Computed values

| Crystal | Symmetry | Theory | Remark | Total-energy difference E − E_Pbca [meV per atom] |
|---|---|---|---|---|
| WO3 | Pm-3m | PBEsol | doubtful: it includes the strain energy of another functional's geometry | 33.34 |